Simulation summary

DFT-HSE06 run on H6InGaN2F6 [Cm] (remark: doubtful: it includes the strain energy of another functional's geometry) finished: formation energy referenced to the Aem2 phases of H3GaNF3 and H3InNF3 = -1.243 meV atom⁻¹